Calculations on Be on C's site in 3C-SiC [F-43m] (neutral, 2 unpaired electrons) with HSE06 (partly with r2SCAN force constants) + T-matrix (remark: not checked against measurements; leaves out scattering by the defect's spin or reorientation; from a small supercell, whose images affect the defect strongly) yield a ν_res for phonon scattering of 4.5 THz.